Computed values

Q: What does rVV10 give for an iodine atom occupying a tellurium lattice site (ITe) (site 1 of 7) in Bi3Sb3S2Te7 (space group P1) (1/14 substitution)?
A: The a is 4.455 angstrom, the unit-cell edge length b is 10.41 angstrom, the c-axis lattice parameter is 11.39 angstrom, the average distance from the dopant site to its 6 nearest neighbors is 3.416 angstrom and the change in average atomic volume is 1.598 %.

Q: What does r2SCAN+D3(BJ) give for Pt3SeS3Te2 (space group P3m1)?
A: The N(E) within ~0.4 eV of EF is 0.299 states/eV per atom.

Task: estimate the SevenNet-0 (machine-learned potential) result for Ta2NbHfO8 (space group Pmmm) (remark: doubtful: the cell and its end members may not have kept one structure).
Answer: energy of mixing ΔE_mix (reference states: Nb3HfO8 and Ta3HfO8, both in space group Pmmm) -16.40 meV atom⁻¹

Task: estimate the HSE result for Si substituting for N (site 1 of 7) in Al8N7P (space group Cm) (1 in 14).
Answer: theoretical maximum gap around the Fermi energy 0.776 eV, theoretical ε(lowest unoccupied) − ε(highest occupied) 0.776 eV, net μ_spin per cell 1 Bohr magnetons and maximum spin magnetic moment on a single atom 0.181 Bohr magnetons

Q: What does PET-OMat-S (machine-learned potential) give for AlPtRhMn (space group F-43m) (remark: doubtful: the cell is unstable against strain in DFT)?
A: The longitudinal sound velocity vl (polycrystalline) is 4.475 km/s, the transverse acoustic velocity vT in polycrystalline form is 1.718 km/s and the Debye temperature from elastic wave velocities is 239.2 K.

Task: estimate the optPBE-vdW result for Ni3CoY2Si4 (space group P-4m2) (remark: doubtful: the average over energy may be far from the value at the Fermi level itself, and can even change the other way).
Answer: N(E) within ~0.4 eV of EF 0.544 states/eV per atom

Q: What does HSE12s give for a (010)-oriented surface of ZrCu2Na2S4 (space group C2/m) (d_slab = 3.7 Å)?
A: The theoretical Eg is 3.33 eV.

Q: What does GGA-PBEsol give for SnGe5Se3S3 (space group Cm)?
A: The volume per atom is 21.1 Å³/atom.

Q: What does GGA-PBEsol give for a (11-20)-oriented surface of Au2ScYGe2 (space group P3m1) (d_slab = 4.4 Å)?
A: The E_surf is 1.34 J/m^2.

Task: estimate the MACE-MPA-0 (machine-learned potential) result for a palladium atom occupying an aluminum lattice site (PdAl) (site 3 of 3) in Al6Ru (space group Cmcm) (1/24 substitution).
Answer: energy of substitution -0.92 eV

Task: estimate the HSE result for Pd substituting for Si in beta-Si3N4 (space group P63/m) (1 in 18).
Answer: a 7.571 angstrom, c-axis lattice parameter 2.931 angstrom, average distance from the dopant site to its 4 nearest neighbors 1.972 angstrom and change in average atomic volume 1.511 %

Task: estimate the r²SCAN result for HgCdMg2Se4 (space group Cm).
Answer: conduction-band effective mass 0.11 m_0

Q: What does r2SCAN+SOC give for the (110) surface of TiAu2Al (space group Fm-3m) (11.3 Å film)?
A: The work function φ is 4.65 eV.

Task: estimate the HSE result for a phosphorus atom occupying a tellurium lattice site (PTe) (site 4 of 4) in Sn4AsTe7 (space group P-3m1) (1/21 substitution).
Answer: N(E) within ~0.4 eV of EF 0.389 states/eV per atom

Task: estimate the rev-vdW-DF2 result for a cadmium atom occupying a hafnium lattice site (CdHf) in Ni2HfSi2 (space group I4/mmm) (1/5 substitution).
Answer: N(E) within ~0.4 eV of EF 0.518 states/eV per atom

Q: What does GGA-PBEsol give for the (100) surface of SrZn3 (space group C2/m) (10.6 Å film)?
A: The N(E) within ~0.4 eV of EF is 0.519 states/eV per atom.

Q: What does r2SCAN+D3(BJ)-ATM give for InSc2Y3N6 (space group Cmmm)?
A: The volume per atom is 13.2 Å³/atom.

Q: What does r²SCAN give for a bromine atom occupying a copper lattice site (BrCu) in CuBC4N4 (space group P-43m) (1/4 substitution)?
A: The energy of substitution is 3.16 eV.

Task: estimate the r2SCAN+SOC result for a (100)-oriented surface of ScSrP (space group P4/nmm) (d_slab = 4.2 Å).
Answer: N(E) within ~0.2 eV of EF 1.051 states/eV per atom

Task: estimate the MS-B86bl result for CuTbSb2 (space group P4/nmm).
Answer: theoretical Eg 0.00 eV

Q: What does r2SCAN+rVV10 give for a gold atom occupying a manganese lattice site (AuMn) in MnMg2O3 (space group Immm) (1/6 substitution)?
A: The energy of substitution is 4.92 eV.

Q: What does DFT-LDA give for a neutral Li interstitial in BeCdSe2 (space group I-42d) (32-atom cell)?
A: The theoretical maximum gap around the Fermi energy is 1.579 eV and the theoretical ε(lowest unoccupied) − ε(highest occupied) is 0.000 eV.

Task: estimate the RS-DDH result for AgBGeO4 (space group I-4).
Answer: theoretical maximum gap around the Fermi energy 4.543 eV and theoretical ε(lowest unoccupied) − ε(highest occupied) 4.543 eV

Q: What does r²SCAN give for a (10-11)-oriented surface of AgW6 (space group R-3) (d_slab = 7.8 Å)?
A: The E_surf is 3.28 J/m^2.

Q: What does PET-OMat-S (machine-learned potential) give for Co4RuSi5 (space group P4/mmm)?
A: The K0 is 210 GPa.

Task: estimate the GGA-PBEsol result for the (010) surface of Ni3Si4 (space group C2/m) (3.6 Å film).
Answer: E_surf 1.72 J/m^2

Task: estimate the HISS result for a (110)-oriented surface of Au2ZrMg3 (space group Pmc21) (d_slab = 8.1 Å).
Answer: N(E) within ~0.2 eV of EF 0.451 states/eV per atom

Task: estimate the r²SCAN result for a (010)-oriented surface of GaIn2ScN4 (space group C2/m) (d_slab = 8.0 Å).
Answer: E_surf 2.12 J/m^2

Task: estimate the r²SCAN result for a neutral vacant tantalum site (VTa) in Al4Ta2Zr (space group I4/mmm) (28-site supercell).
Answer: N(E) within ~0.4 eV of EF 0.466 states/eV per atom

Q: What does r²SCAN give for a phosphorus atom occupying an oxygen lattice site (P_O) (site 2 of 4) in α-V2Cu3O8 (space group P-1) (1/16 substitution)?
A: The N(E) within ~0.4 eV of EF is 0.191 states/eV per atom, the spin polarisation in the vicinity of the Fermi level is -42.97 %, the net μ_spin per cell is 2.997 Bohr magnetons and the maximum spin magnetic moment on a single atom is 0.671 Bohr magnetons.

Task: estimate the HSE result for the (001) surface of MgV2O6 (space group C2/c) (10.8 Å film).
Answer: electron affinity 4.88 eV

Q: What does SG4 give for a (010)-oriented surface of HgCaSrAs2 (space group Cmc21) (d_slab = 17.0 Å)?
A: The theoretical Eg is 0.26 eV.